| compound | symmetry | case | functional | remark | result |
|---|---|---|---|---|---|
| In4GaP3As2 | Imm2 | (100) surface, 6.2 Å film | HSE06 | - | conduction band minimum below the vacuum level 4.4 eV |
| MnCoGe (010) | Pnma | 7.4 Å film | r2SCAN | - | electronic density of states near the Fermi level (within about 0.2 eV) 0.529 states/eV per atom; spin polarization P close to the Fermi level -7.89 %; max. atomic spin moment ms 3.895 μ_B |
| copper(II) tantalate (CuTa₂O₆) | P-1 | (001)-oriented surface, 17.8 Å film | PBEsol | not the ground state | max. atomic spin moment ms 0.620 μ_B |
| SiBi3O7 | P63 | neutral Si vacancy, 44-atom cell, from the pure elements | LDA | doubtful: it includes the strain energy of another functional's geometry | formation energy E_f 12.1 eV |